- Al2InGa5As8 [Cm]: LDA ΔH_f -0.35 eV/atom
- LiSr4GaAs4 [Cm]: PET-OMat-S (machine-learned potential) ΔH_f -0.98 eV/atom
- SnSb2Te4 [R-3m], two-dimensional structure, 1 layer: LDA cleaving energy 0.40 J/m2
- LiSrSb [Pnma]: PBE0@PBE calculated energy band gap 1.74 eV
- Si2SnGe [P31m]: GFN1-xTB (tight binding) volume per atom 24.8 Å3/atom
- WMoO6 [Pm], two-dimensional structure, 2 layers: PBEsol (remark: doubtful) ionisation energy 7.44 eV
- Ba2AsSbO6 [P4/mmm]: MACE-MPA-0 (machine-learned potential) volume per atom 14.8 Å3/atom
- antifluorite K2PtCl6 [Fm-3m], (111) slab, 5.8 Å film: LDA surface energy 0.19 J/m2
- BiSbTe3 [P2_1/m], two-dimensional structure, 2 layers: HSE06@PBE electron affinity 4.20 eV
- Ag [R-3m], (11-20) slab, 7.1 Å film: PBEsol surface energy 1.17 J/m2 [experiment: Ag (Fm-3m): mean surface energy 1.14 J/m² (crystal-vapour)]
- TaReS2Te2 [Imm2], (110) surface, 10.2 Å film: r2SCAN work function φ 4.72 eV
- ZrO2, slab model of the (100) surface, about 9 Å thick, with Sn for the outermost Zr: PBEsol calculated energy band gap 0.52 eV
- galena (PbS) [Fm-3m], (001) surface, 15.0 Å film: r2SCAN electron affinity 3.36 eV [experiment: PbS (Fm-3m): electron affinity 4.6 eV (300 K)]
- BiSbSeTe2 [R3m], two-dimensional structure, 2 layers: HSE06@PBE calculated energy band gap 0.67 eV
- GeSiC2 [P3m1], neutral vacant C site (Va_C) (next to 4 Ge), under -1% of biaxial strain in the (0001) plane, 32-atom cell, from the pure elements: LDA (remark: doubtful: it includes the strain energy of another functional's geometry) defect formation energy 1.81 eV
- LaCu4Ni [Cmmm]: PBE (remark: doubtful: it includes the strain energy of another functional's geometry) mixing enthalpy with respect to P6/mmm LaNi5 and P6/mmm LaCu5 -18.35 meV atom⁻¹